Calculations on CCaN$_2$ (R-3m) with DD-PBE0 yield a calculated energy gap of 5.88 eV.

With SevenNet-0 (machine-learned potential), we obtain for Hf2TiN (P63/mmc) a bulk modulus B$_0$ of 137 GPa.

With HSE06+D3(BJ), we obtain for ZrPt2S2Se4 (C2/m) a lowest ω$_{opt}$(Γ) (< 0 if imaginary) of -57.03 cm^-1.

Calculations on La$_6$N$_4$STe (C2/m) with HSE yield an E$_{form}$ of -1.57 eV atom⁻¹.

With optPBE-vdW, we obtain for copper nickel germanide (CuNiGe$_4$) (R-3m) a calculated energy gap of 0.00 eV.

With HSE, we obtain for sodium yttrium oxide (NaYO$_2$) (P6$_3$/mmc) (-1% uniaxial strain along [11-20]) a calculated lowest direct band-gap energy E$_{dir}$ of 5.695 eV, a total energy per atom referenced to zero strain of 0.927 meV per atom and a uniaxial stress σ (positive in tension) of -2.129 GPa.

Calculations on Al$_2$Cu$_2$S$_2$SeTe (P1) with GGA-PBEsol yield a cell volume per atom of 20.8 Å^3/atom.

With r²SCAN, we obtain for V2SiO5 (I41/amd) (-4.5% uniaxial strain along [001], other dimensions held) an average nearest-neighbor distance of 1.750 Å, a minimum first-shell distance around O of 1.609 Å and a longest O–X distance (X = first-shell neighbor) of 1.999 Å.

Calculations on TaAlCu4 (F-43m) with MS1 yield an E$_{form}$ of 0.02 eV atom⁻¹.

With GGA-PBEsol, we obtain for the Mo-Rh-Ga compound MoRh$_3$Ga$_2$ (P4/mmm) a bulk modulus B$_0$ of 240 GPa.

Calculations on N$_4$Nb$_4$OS$_3$ (P1) with DFT-LDA yield a cell volume per atom of 13.1 Å^3/atom.

Calculations on Ag2HgSnS2Te2 (Fmm2) with HSE yield a cell volume per atom of 29.3 Å^3/atom.